Simulation summary

| compound | space group | case | functional | D(E) averaged from about 0.2 eV below to about 0.2 eV above EF [states/eV per atom] |
|---|---|---|---|---|
| HfTiAsP(11-20) surface | P-3m1 | 3.6 Å slab | rev-vdW-DF2 | 0.564 |